Computed values

formula	symmetry	system	method	remark	result
Br2 Cl4 Cs2 La1 Na1	No. 123	33% unlike-species pairs, P4/mmm ordering	DFT-PBEsol	-	crystal density 3.370 g/cm^3; ⟨d$_{NN}$⟩ 2.916 Å
Pb2SnCd2Te5	R3m	-	DFT-PBEsol	-	crystal density 7.663 g/cm^3; ⟨d$_{NN}$⟩ 3.097 Å; a 4.408 Å; unit-cell parameter c 53.94 Å; average of the 6 shortest interatomic distances from the Cd site 3.034 Å
iron gold palladium antimonide (FeAu$_4$PdSb)	No. 123	-	DFT-r2SCAN	not the ground state	crystal density 13.58 g/cm^3; ⟨d$_{NN}$⟩ 2.831 Å; a 3.983 Å; unit-cell parameter c 8.264 Å; average of the 10 shortest interatomic distances from the Au site 2.839 Å
ordered AlAs$_{0.25}$Sb$_{0.75}$	No. 38	-	DFT-HSE06	-	crystal density 4.114 g/cm^3; ⟨d$_{NN}$⟩ 2.573 Å
Cu₂ZnTiS₄	Pmn2₁	-	DFT-HSE06	-	crystal density 3.981 g/cm^3; ⟨d$_{NN}$⟩ 2.292 Å; a 7.560 Å; b-axis lattice constant 6.512 Å; unit-cell parameter c 6.246 Å; average of the 4 shortest interatomic distances from the Ti site 2.275 Å
P1 Sc3 Te2	No. 15	-	DFT-r2SCAN	-	crystal density 5.008 g/cm^3; ⟨d$_{NN}$⟩ 2.737 Å; a 7.120 Å; b-axis lattice constant 12.05 Å; unit-cell parameter c 6.924 Å; conventional unit cell angle β 109.9 degrees
Cu7Cd	Fm-3m	+1.5% uniaxial strain along [001]	DFT-r2SCAN	-	crystal density 9.168 g/cm^3; ⟨d$_{NN}$⟩ 2.595 Å; minimum first-shell coordination distance d$_{min}$ of Cd 2.595 Å; d$_{max}$ from Cd to its first coordination shell 2.622 Å; average transverse strain -0.597 %
CoNi5	Cmmm	-	DFT-PBEsol	-	crystal density 9.403 g/cm^3; ⟨d$_{NN}$⟩ 2.437 Å; a 3.459 Å; b-axis lattice constant 10.39 Å; unit-cell parameter c 3.464 Å; average of the 12 shortest interatomic distances from the Ni site 2.449 Å
cesium vanadium selenide (CsVSe$_2$)	No. 15	antiferromagnetic order between adjacent (110) planes	DFT-PBEsol	-	crystal density 4.458 g/cm^3; ⟨d$_{NN}$⟩ 2.676 Å
I6 In1 K2 Sb1	No. 146	-	DFT-HSE06	-	crystal density 3.797 g/cm^3; ⟨d$_{NN}$⟩ 3.174 Å; a 8.556 Å; unit-cell parameter c 22.27 Å; average of the 6 shortest interatomic distances from the Sb site 3.031 Å
KCu2PO4	I-42m	-	DFT-r2SCAN	-	crystal density 4.481 g/cm^3; ⟨d$_{NN}$⟩ 1.835 Å; a 5.312 Å; unit-cell parameter c 6.860 Å; average of the 4 shortest interatomic distances from the Cu site 2.137 Å
Mn3FeHg2Al2	Fmmm	-	DFT-PBEsol	-	crystal density 9.739 g/cm^3; ⟨d$_{NN}$⟩ 2.722 Å; a 7.678 Å; b-axis lattice constant 7.719 Å; unit-cell parameter c 7.776 Å; average of the 12 shortest interatomic distances from the Hg site 2.731 Å